First-principles data

## YPd9Al2 [P4/mmm]
DFT-r2SCAN results
absorption of a small sphere in water (400 to 700 nm): 14 μm²/μm³
absorption of a small sphere in water (700 to 1350 nm): 5.1 μm²/μm³

## orthorhombic Na₂Zn₂Si₂O₇ [Ama2]
DFT-r2SCAN results
electron mass (along b): 0.45 m_e
electron mass (along c): 0.45 m_e
electron mass (along a): 0.48 m_e